| Crystal | Symmetry | System | Theory | Remark | Result |
|---|---|---|---|---|---|
| trigonal Fe7Pd2 | P-3m1 | - | SOGGA11 | - | density of states within about 0.2 eV of the Fermi energy 1.081 states/eV per atom; spin polarization ratio near the Fermi energy -71.68 %; largest local spin magnetic moment μ_spin 2.838 μB |
| ZrRuSi | P-62m | +1.5% uniaxial strain along [11-20] | PBEsol | - | density of states within about 0.2 eV of the Fermi energy 0.477 states/eV per atom; elastic strain energy 2.806 meV per atom; axial stress under uniaxial loading (tensile positive) 3.903 GPa |
| tetragonal Ag5Sn2 | P4/mmm | - | optB86b-vdW | - | density of states within about 0.2 eV of the Fermi energy 0.329 states/eV per atom |
| trigonal HfS2TaTe2 | P3m1 | - | vdW-DF | - | density of states within about 0.2 eV of the Fermi energy 0.564 states/eV per atom |
| monoclinic La4PSnTe2 | P2/m | - | HSE06 | - | density of states within about 0.2 eV of the Fermi energy 0.297 states/eV per atom |
| rutile O2V | P42/mnm | - | LDA | - | density of states within about 0.2 eV of the Fermi energy 0.652 states/eV per atom; spin polarization ratio near the Fermi energy 47.19 %; largest local spin magnetic moment μ_spin 0.685 μB |
| TaTiCo3Cu | R3m | +2.4% uniaxial strain along [0001] | optB88-vdW | - | density of states within about 0.2 eV of the Fermi energy 1.363 states/eV per atom |
| TiTaMo5 | Fmm2 | - | rev-vdW-DF2 | - | density of states within about 0.2 eV of the Fermi energy 0.801 states/eV per atom |
| tetragonal AgTe2Zn | I-42d | +3% uniaxial strain along [110] | vdW-DF3-opt1 | - | density of states within about 0.2 eV of the Fermi energy 0.651 states/eV per atom |
| rhombohedral OSc3 | R-3c | - | r2SCAN | - | density of states within about 0.2 eV of the Fermi energy 1.050 states/eV per atom |
| orthorhombic AlCr5GaMo | Pmm2 | +1.2% biaxial strain in the (001) plane | PBEsol | - | density of states within about 0.2 eV of the Fermi energy 0.678 states/eV per atom; elastic strain energy 4.930 meV per atom; mean biaxial stress (tension positive) 5.465 GPa |
| monoclinic S3Se3VW2 | Cm | - | rev-vdW-DF2 | - | density of states within about 0.2 eV of the Fermi energy 0.412 states/eV per atom |
| monoclinic Co3NiPt2 | C2/m | - | PBEsol+SOC | - | density of states within about 0.2 eV of the Fermi energy 1.184 states/eV per atom; largest local spin magnetic moment μ_spin 1.820 μB; maximum on-site orbital magnetic moment (absolute value) 0.079 μB |
| La2Ni3ZnSb4 | P-4m2 | +1% uniaxial strain along [110] | PBEsol | doubtful: the average over energy may be far from the value at the Fermi level itself, and can even change the other way | density of states within about 0.2 eV of the Fermi energy 0.397 states/eV per atom |
| orthorhombic CaLa3Se4 | Cmmm | - | LDA+SOC | - | density of states within about 0.2 eV of the Fermi energy 0.500 states/eV per atom |
| orthorhombic Fe2ReSi3 | Cmmm | - | r2SCAN | - | density of states within about 0.2 eV of the Fermi energy 0.449 states/eV per atom; spin polarization ratio near the Fermi energy -29.22 %; largest local spin magnetic moment μ_spin 2.152 μB |
| trigonal Bi2Se5Tl2 | P-3m1 | - | r²SCAN+rVV10 | - | density of states within about 0.2 eV of the Fermi energy 0.280 states/eV per atom |
| Sc4SnAsTe2 | P2/m | on the lattice of Sc4GeAsTe2 | HSE06 | - | density of states within about 0.2 eV of the Fermi energy 0.284 states/eV per atom; Hill shear modulus 50.11 GPa; isotropic Young's modulus in the Voigt–Reuss–Hill (VRH) scheme 126.2 GPa; Poisson's ratio (Voigt–Reuss–Hill average) 0.259; polycrystalline longitudinal sound velocity 5.205 km s⁻¹; v_t (polycrystal) 2.968 km s⁻¹ |
| Co3Pt2Al3 | R-3m | - | HSE06 | - | density of states within about 0.2 eV of the Fermi energy 0.351 states/eV per atom; spin polarization ratio near the Fermi energy -27.97 %; largest local spin magnetic moment μ_spin 2.112 μB |
| cubic MoNb | Pm-3m | - | r2SCAN | - | density of states within about 0.2 eV of the Fermi energy 0.551 states/eV per atom; avg. Fermi velocity v_F 8.780 10⁵ m/s |
| hexagonal AsCuNb6P | P-6 | +2.4% biaxial strain in the (0001) plane | vdW-DF-cx | - | density of states within about 0.2 eV of the Fermi energy 0.891 states/eV per atom |
| tetragonal AgAu2Bi2In | P-4m2 | on the lattice of AgAu2InSb2 | PBEsol | - | density of states within about 0.2 eV of the Fermi energy 0.365 states/eV per atom; elastic stiffness constant C11 111.9 GPa; elastic stiffness constant C12 116.4 GPa; elastic stiffness constant C13 98.06 GPa; elastic stiffness constant C33 125.2 GPa; elastic stiffness constant C44 8.11 GPa |
| 3R-CaSi2 | - | - | TM | - | density of states within about 0.2 eV of the Fermi energy 0.281 states/eV per atom; avg. Fermi velocity v_F 3.919 10⁵ m/s |
| monoclinic Cd2MgNi2O5 | Cm | - | PBEsol | - | density of states within about 0.2 eV of the Fermi energy 0.309 states/eV per atom; spin polarization ratio near the Fermi energy -36.00 %; largest local spin magnetic moment μ_spin 1.216 μB |